DFT results

Calculations on the (11-20) facet of GaInAsBi [P3m1] (t_film = 8.7 Å) with LDA yield a mean distance to the nearest neighbour of 2.531 Å, a distance between the film's outermost nuclei of 7.258 Å and a shortest distance between two atoms of 2.388 Å.